Simulation summary

Crystal, Space group, System, Functional, Remark, Result
BN, F-43m, "interstitial Pd, with the pure elements as reservoirs", DFT-HSE06, a lower state may be missing; not converged with the cell's size; a hybrid suits this metal reservoir poorly; not checked against measurements, "formation energy with the Fermi level at midgap 18.07 eV; equilibrium charge state for a mid-gap Fermi level 0.00 e; formation energy (charge 0, Fermi level at VBM) 18.07 eV; formation energy (charge -2, Fermi level at VBM) 27.69 eV"
"bare, unpassivated (110) InP", -, "C atom (bonded to H, N and C; one of 2 alike) of intact adsorbed pyridine, coverage = 0.68/nm2", r2SCAN on r2SCAN+rVV10 geometries, "less sure, as electrons probably drifted into a level that the hole pulls down", "C Bader charge (core-hole state, incl. hole charge) -0.71 e; Bader electron gain ΔN of the adsorbate in response to core ionization (overestimates the transferred charge) 0.33"
"ZrO2 (polar orthorhombic, No. 29) doped with Al on 3.12% of cation sites and Cl on 1.56% of anion sites", -, "stress-free, Zr31AlO63Cl SQS supercell, one configuration", DFT-PBEsol, not checked against measurements, unit-cell dimension a 5.280 angstrom; lattice constant b 5.053 angstrom; c-axis lattice constant 5.078 angstrom
reaction Si2H6* → SiH3SiH2* + H* on Si-terminated PtSi(011) (axes b < a < c) precovered with 4.4 PF3 per nm², -, periodic surface cell of 1.58 square nanometres, harmonic transition-state theory on RPBE//rev-vdW-DF2, "the layer has a lower arrangement that the search missed; the barrier may be too high, as the path starts above the reactants' lowest state; counts from the reactant's rearranged layer; the top may be too high, as its layer is in a higher form than the reactant's; the search may have missed a lower arrangement of the layer", "log10 γ (reaction probability per gas-phase collision with the surface, no blocking by the layer, 300 °C) -24.8"
non-crystalline GeSe2, -, "reaction Ge-Se + H2O → Ge-OH + H-Se of one molecule with one Ge-Se bond, pre-reaction complex at a representative 2.36 Å Ge–Se bond, attacked Ge coordinated by 4 Se, leaving Se by 2 Ge at 95° to that bond", r2SCAN+rVV10, a learned potential made the glass, distance of the departing selenium atom from the attacked germanium atom 2.36 angstrom; distance between the attacked Ge and the O of the molecule 6.47 angstrom; O(molecule)–H(transferred) distance 0.97 angstrom; distance between the leaving Se and the transferred H 5.21 angstrom
"HfO2(-111) (monoclinic, clean surface)", -, "surface Hf atom (bonded to 6 O, and to Br of the adsorbate; 1.3 Å below the adsorbate-free surface's top heavy atom; one of 2 alike) beside reacted Br2 (split into Br (on Hf) and Br (on O)), coverage = 0.76/nm2", r2SCAN on r2SCAN+rVV10 geometries, other products may be lower, "Bader charge on Hf in the ground state 2.60 e; Hf Bader charge (core-hole state, incl. hole charge) 2.70 e; spread of the Hf 4f7/2 initial-state shifts across like atoms (highest minus lowest) 0.18 eV"
2H-MoSe2, -, Fe substitutional on Mo (FeMo), DFT-HSE06, less sure for a partly filled d or f shell; a charge may not be stable; this method missed its lab check, E(0/-) - E_VBM 0.78 eV; E_CBM - E(0/-) 0.63 eV; E(-/2-) - E_VBM 0.95 eV; E_CBM - E(-/2-) 0.46 eV; E(2-/4-) - E_VBM 1.24 eV; E_CBM - E(2-/4-) 0.17 eV
reactant complex of the gas-phase abstraction Ru(cymene)(chd) + CH3 → Ru(cyclo[CH2CHCHCHCHCH])(cymene) + CH4, -, "doublet; chd: 1,3-cyclohexadiene, cymene: p-cymene", PW6B95-D3(BJ)//ωB97X-D3(BJ), not checked against measurements, "H(298 K) − ΣH(free reactants, 298 K) -5.4 kJ/mol"
bare Cu2O(111), -, "reaction InMe3 → InMe2* + Me* (dissociative adsorption), 1.24 nm² cell", rev-vdW-DF2//r2SCAN+rVV10, not checked against measurements; the reference surface relaxed to a lower form; the surface rearranged as it relaxed, energy of reaction from isolated reactants to product -1.71 eV
surface reaction HCOOH_ads → HCOO_ads + H_ads on Mo(110) with 7.1 × 10¹⁴ cm⁻² of preadsorbed CO, -, periodic surface cell of 1.12 square nanometres, RPBE//rev-vdW-DF2, "the layer rearranges into a higher form than its reference, and a lower one may exist; any barrier to entering the layer is left out", E_TS relative to the gas-phase reactant 0.24 eV
"(1-102) face of alpha-phase Al2O3, hydroxylated to 4.1 terminally bound and 4.1 bridge-bonded OH per nm²", -, "C atom (bonded to 3 H and O) of intact adsorbed MeOH, coverage = 0.82/nm2", HSE06 ΔSCF on r2SCAN+rVV10 geometries, -, "C 1s core-level binding energy (CLBE, from the surface's pre-adsorption vacuum level, aligned to one measured peak) 291.98 eV"
an O vacancy with added S near the interface of amorphous HfO2 on amorphous InGaZnO4, -, 5.7 Å into the amorphous HfO2 from interface 1, DFT-HSE06, one site in one model; shallow levels aren't counted; the passivant doesn't stay bonded at the defect; includes a wider rearrangement of the stack; a more oxidized form may be more stable, thermodynamically stable charge state for all Fermi levels in the gap of amorphous InGaZnO4 6 e
gas-phase reaction SiHCl(OCH3)2 + CH3OH → SiH(OCH3)3 + HCl, -, -, r2SCAN-D4//ωB97X-D3(BJ), -, molar reaction enthalpy Δ_rH at T = 298 K -8.0 kJ/mol
reaction Si3H8* → SiH3SiH2* + SiH3* on Si-terminated TaSi2(10-12) precovered with 3.9 N(CH3)2 per nm², -, periodic surface cell of 1.53 square nanometres, harmonic transition-state theory on RPBE//rev-vdW-DF2, "an adsorbed state may be short-lived; it may split as it lands; the surface itself rearranges; the layer rearranges into a higher form than its reference, and a lower one may exist; only an estimate, as no saddle converged; the reactant is unbound in this method, so this means little", log10 k_f(200 °C) in s⁻¹ -13.1; log10 k_f(300 °C) in s⁻¹ -9.2; log10 k_f(400 °C) in s⁻¹ -6.4
gas-phase reaction Co(CH2CHCH2)(CO)3 + HI → CoI(CO)3 + CH3CHCH2, -, -, ωB97M-V//ωB97X-D3(BJ), this method missed its lab check on activation energies, singlet TS enthalpy relative to isolated reactants (T = 298 K) 71.4 kJ/mol
Zn4SeS3, P-43m, "Mo substitutional on Zn (MoZn), ordered alloy", DD-RSH-CAM, less sure for a partly filled d or f shell, E(2+/+) - E_VBM 1.27 eV; E_CBM - E(2+/+) 2.44 eV; E(+/0) - E_VBM 2.10 eV; E_CBM - E(+/0) 1.60 eV; E(0/-) - E_VBM 3.04 eV; E_CBM - E(0/-) 0.67 eV
wurtzite AlN, -, "vacancy–Be defect pair (VN–BeAl), charge -1, Cs symmetry, atom: the defect's Be, with 3 N as neighbours", DFT-r2SCAN, -, highest single-atom vibrational wavenumber with all other atoms frozen 655 cm⁻¹; middle principal Einstein frequency of the atom with the rest of the lattice held fixed 625 cm⁻¹; Einstein-oscillator wavenumber ν̃_E for one atom vibrating along its axis of smallest force constant in an otherwise rigid lattice 467 cm⁻¹
TiAl3, I4/mmm, "interstitial Br, Br takes a site of Al and pushes that atom out, under 1 bar each of HBr and H2, if no compound forms", PBEsol on rescaled r2SCAN geometries, not checked against measurements, common logarithm of the equilibrium Br-to-host atom ratio in solid solution at 100 °C -69.4; common logarithm of the equilibrium Br-to-host atom ratio in solid solution at 400 °C -40.5; common logarithm of the equilibrium Br-to-host atom ratio in solid solution at 800 °C -27.0
cubic Y2O3, -, "H–Ge defect pair (H_{i}–Ge_{Y}), charge -1, spin 1/2, on the Y site with 6 O at a mean 2.28 Å, about C1 symmetry, nucleus: O with 3 Y at 2.19 to 2.21 Å, 3.01 Å from the atom with the most spin", DFT-HSE06, this charge is never the stable one, smallest-magnitude principal value of the ¹⁷O hyperfine tensor -5.05 MHz; ¹⁷O A-tensor eigenvalue of intermediate magnitude -5.35 MHz; ¹⁷O HFC principal value A_ii (greatest in magnitude) -12.5 MHz; core-polarization contribution to the ¹⁷O isotropic hyperfine coupling constant 1.67 MHz
amorphous indium-gallium oxide (2:1 In:Ga), -, "Ga atom (bonded to 5 O; 3.78 Å from the defect) at interstitial H (charge -1; as H on metal; nearest metals In at 1.8 Å, In at 1.9 Å, In at 2.9 Å, In at 3.0 Å and Ga at 3.7 Å)", HSE06 on r2SCAN geometries, such values missed their lab check; a learned potential made the glass; usually not the lowest form at this charge, NQCC C_Q for Ga-71 -19.2 MHz
SiC, F-43m, "strained along the (100) plane normal, no lateral cell relaxation", DFT-r2SCAN, past the first instability in r2SCAN, effective elastic modulus of the slowest sound wave at tensile strain ε = 33% -4.7 GPa
"SiCl3OC(CH3)(CHC(CH3)(O))* → acac* + SiCl3* step on ScSi(010) (Sc/Si termination, axes c < a < b)", -, acac: acetylacetonate, rev-vdW-DF2, "not checked against measurements; a lower, chelated state may have been missed", reaction energy for separately adsorbed reactants and products -1.69 eV
"N-adsorbed Ru(10-10) (θ = 8.7 N/nm², initially adsorbate-free surface)", -, in-plane supercell area: 0.92 nm2, r2SCAN+rVV10, r2SCAN+rVV10's magnetism here may be an artefact, "mean Bader charge before modification of surface Ru bonded to 1 N of the added atoms -0.03 e; mean Bader charge of surface Ru bonded to 1 added N, after modification 0.28 e; starting mean length of the surviving Ru–Ru back bonds at surface Ru to which 1 added N will be bonded 2.642 angstrom; mean bond distance from surface Ru carrying 1 added N to its back-bonded Ru neighbors, intact bonds, after modification 2.652 angstrom"
"thermal ALD of CuAl2 on Al/Cu-terminated θ-CuAl2(101) from [CuCl]3, then AlH(CH3)2", -, "doses: 10 Pa for 2 s then 100 Pa for 10 s, with 5 s purges", a mean-field microkinetic model on r2SCAN+rVV10//rev-vdW-DF2 (worse than guessing on published processes), "this model missed its lab check; growth may be false or begin too cold, as the functionals may put it too far downhill; growth from the precursor alone may be false; saturation is unsure, as dense layers rebuild the surface; unlimited, CVD-like growth from an endless supply of gas, off the film's composition; the amount may depend on the film's assumed reach; the co-reactant alone keeps depositing its own metal; the outcome rests on a by-product's vapour pressure, which is very unsure", net per-cycle Al growth at 100 °C 2400 atoms/nm²; net per-cycle Cu growth at 100 °C 100 atoms/nm²